Simulation summary

NiAgCu2 in P-3m1, trigonal by EAM (force field) => isotropic shear modulus μ (Hill approximation) 29.90 GPa, Hill Young's modulus EH 82.60 GPa, elastic stiffness constant C11 147.6 GPa, elastic stiffness constant C12 101.0 GPa, elastic stiffness constant C13 83.43 GPa, elastic stiffness constant C33 220.3 GPa